Computed values

At the B2GP-PLYP-D3(BJ)//ωB97X-D3(BJ) level, the gas-phase ion-pair dissociation e⁻ + ZrFCl → ZrF⁺ + Cl⁻ + e⁻ (remark: not checked against measurements) shows a 0 K thermochemical threshold energy of 8.40 eV. At the B2GP-PLYP-D3(BJ)//ωB97X-D3(BJ) level, the gas-phase dissociative ionization e⁻ + 4-MeOC6H4NH2 → C6H6NO (SMILES Nc1ccc([O])cc1) + CH3⁺ + 2 e⁻ (parent molecule: 4-methoxyaniline) (remark: this method's mean absolute error is over its lab check's limit; spin-contaminated) shows a 0 K thermochemical threshold energy of 12.24 eV. At the r2SCAN-D4//ωB97X-D3(BJ) level, the gas-phase dissociative electron attachment e⁻ + SnCl3(NEtMe) → SnCl3⁻ + NEtMe (remark: not checked against measurements) shows a 0 K thermochemical threshold energy of -1.79 eV. At the B2GP-PLYP-D3(BJ)//ωB97X-D3(BJ) level, the gas-phase dissociative ionization e⁻ + SnO(OH) → Sn(OH) + O⁺ + 2 e⁻ (remark: not checked against measurements) shows a 0 K thermochemical threshold energy of 17.10 eV. At the r2SCAN-D4//ωB97X-D3(BJ) level, the gas-phase ion-pair dissociation e⁻ + OsOCl3 → OsCl3⁺ + O⁻ + e⁻ (remark: not checked against measurements) shows a 0 K thermochemical threshold energy of 12.51 eV. According to r2SCAN-D4//ωB97X-D3(BJ), the gas-phase ion-pair formation e⁻ + SnMe2(iPr) → SnMe(iPr)⁺ + CH3⁻ + e⁻ (remark: not checked against measurements) has a 0 K thermochemical threshold energy of 8.93 eV. According to B2GP-PLYP-D3(BJ)//ωB97X-D3(BJ), the gas-phase dissociative electron attachment e⁻ + C6H5Br → Ph + Br⁻ (parent molecule: bromobenzene) (remark: not checked against measurements) has a 0 K thermochemical threshold energy of 0.26 eV. At the PBE0-D3(BJ)//ωB97X-D3(BJ) level, the gas-phase reaction e + TeOF3 → TeOF2 + F⁺ + 2e (remark: not checked against measurements) shows a 0 K thermochemical threshold energy of 19.34 eV. According to CCSD(T)//ωB97X-D3(BJ), the gas-phase dissociative electron attachment e⁻ + MeNHNH2 → CH3NHNH⁻ + H (parent molecule: methylhydrazine) (remark: not checked against measurements) has a 0 K thermochemical threshold energy of 3.49 eV. According to r2SCAN-D4//ωB97X-D3(BJ), dissociative ionization of gaseous Ni(CO)3 to Ni(CO)2⁺ + CO + 2e⁻ by electron impact (remark: not checked against measurements; the double hybrid and the other functionals disagree) has a 0 K thermochemical threshold energy of 10.02 eV. At the ωB97M-V//ωB97X-D3(BJ) level, the gas-phase ion-pair formation e⁻ + RhCl(PF3)2 → RhCl(PF3)⁻ + PF3⁺ + e⁻ (remark: not checked against measurements) shows a 0 K thermochemical threshold energy of 10.19 eV. According to B2GP-PLYP-D3(BJ)//ωB97X-D3(BJ), the gas-phase dissociative electron attachment e⁻ + 1,2,4,5-C6H2F4 → C6HF4⁻ (SMILES Fc1[c]c(F)c(F)cc1F) + H (parent molecule: 1,2,4,5-tetrafluorobenzene) (remark: not checked against measurements) has a 0 K thermochemical threshold energy of 2.05 eV. At the CCSD(T)//ωB97X-D3(BJ) level, electron-impact dissociative attachment of MnH(CO)3 gas forming Mn(CO)3 and H⁻ (remark: not checked against measurements; some of this molecule's thresholds have a large triples correction; a ground state's spin is unsure; spin-contaminated) shows a 0 K thermochemical threshold energy of 1.87 eV. According to B2GP-PLYP-D3(BJ)//ωB97X-D3(BJ), electron-impact dissociative attachment of SiCl2I2 gas forming SiClI2 and Cl⁻ (remark: not checked against measurements) has a 0 K thermochemical threshold energy of 0.82 eV. At the ωB97M-V//ωB97X-D3(BJ) level, the gas-phase dissociative ionization e⁻ + Te(NHMe)2 → Te(NHMe)⁺ + NHMe + 2 e⁻ (remark: not checked against measurements; a ground state's spin is unsure; spin-contaminated) shows a 0 K thermochemical threshold energy of 9.78 eV. According to PBE0-D3(BJ)//ωB97X-D3(BJ), the gas-phase reaction e + PH3 → PH2 + H⁺ + 2e (remark: not checked against measurements) has a 0 K thermochemical threshold energy of 17.00 eV. At the ωB97M-V//ωB97X-D3(BJ) level, the gas-phase reaction e + SnF3Cl → SnF3 + Cl⁺ + 2e (remark: not checked against measurements) shows a 0 K thermochemical threshold energy of 16.53 eV. According to ωB97M-V//ωB97X-D3(BJ), the gas-phase dissociative electron attachment e⁻ + InMePh → InPh⁻ + CH3 (remark: not checked against measurements) has a 0 K thermochemical threshold energy of 0.70 eV. At the ωB97M-V//ωB97X-D3(BJ) level, the gas-phase ion-pair formation e⁻ + Ga(NH2)3 → Ga(NH2)2⁺ + NH2⁻ + e⁻ (remark: not checked against measurements) shows a 0 K thermochemical threshold energy of 9.73 eV. According to r2SCAN-D4//ωB97X-D3(BJ), the gas-phase dissociative ionization e⁻ + GaF3(py) → GaF2(py)⁺ + F + 2 e⁻ (py: pyridine) (remark: not checked against measurements) has a 0 K thermochemical threshold energy of 12.06 eV. According to B2GP-PLYP-D3(BJ)//ωB97X-D3(BJ), the gas-phase dissociative ionization e⁻ + CoCl2(OH2) → CoCl2⁺ + H2O + 2 e⁻ (remark: not checked against measurements) has a 0 K thermochemical threshold energy of 11.33 eV. According to ωB97M-V//ωB97X-D3(BJ), the gas-phase ion-pair formation e⁻ + BMe2(SMe) → BMe(SMe)⁺ + CH3⁻ + e⁻ (remark: not checked against measurements) has a 0 K thermochemical threshold energy of 10.57 eV. According to CCSD(T)//ωB97X-D3(BJ), the gas-phase dissociative electron attachment e⁻ + ReO3Me → ReO3⁻ + CH3 (remark: not checked against measurements) has a 0 K thermochemical threshold energy of -0.07 eV. According to CCSD(T)//ωB97X-D3(BJ), electron-impact dissociative attachment of SO2F2 gas forming SOF2 and O⁻ (remark: not checked against measurements) has a 0 K thermochemical threshold energy of 2.78 eV. According to B2GP-PLYP-D3(BJ)//ωB97X-D3(BJ), the gas-phase reaction e + RuH4 → RuH3 + H⁺ + 2e (remark: not checked against measurements) has a 0 K thermochemical threshold energy of 16.52 eV. According to r2SCAN-D4//ωB97X-D3(BJ), the gas-phase reaction e + SnF(NH2)2 → Sn(NH2)2 + F⁺ + 2e (remark: not checked against measurements) has a 0 K thermochemical threshold energy of 20.89 eV. According to CCSD(T)//ωB97X-D3(BJ), the gas-phase ion-pair formation e⁻ + TaCl3Br → TaCl2Br⁺ + Cl⁻ + e⁻ (remark: not checked against measurements) has a 0 K thermochemical threshold energy of 8.26 eV. According to CCSD(T)//ωB97X-D3(BJ), the gas-phase reaction e + GaCl3(C2H4) → GaCl2(C2H4) + Cl⁺ + 2e (remark: not checked against measurements) has a 0 K thermochemical threshold energy of 17.05 eV. At the r2SCAN-D4//ωB97X-D3(BJ) level, dissociative electron attachment to gas-phase TiBr4 yielding TiBr3⁻ + Br (remark: not checked against measurements) shows a 0 K thermochemical threshold energy of 1.49 eV. At the PBE0-D3(BJ)//ωB97X-D3(BJ) level, the gas-phase dissociative electron attachment e⁻ + GeF4(OMe2) → GeF4⁻ + Me2O (remark: not checked against measurements) shows a 0 K thermochemical threshold energy of -1.10 eV. At the ωB97M-V//ωB97X-D3(BJ) level, the gas-phase dissociative electron attachment e⁻ + SbH2(vinyl) → SbH(vinyl) + H⁻ (remark: not checked against measurements) shows a 0 K thermochemical threshold energy of 1.95 eV. According to B2GP-PLYP-D3(BJ)//ωB97X-D3(BJ), the gas-phase dissociative ionization e⁻ + Ru(allyl)Cl(CO)3 → Ru(allyl)(CO)3⁺ + Cl + 2 e⁻ (remark: not checked against measurements) has a 0 K thermochemical threshold energy of 10.32 eV.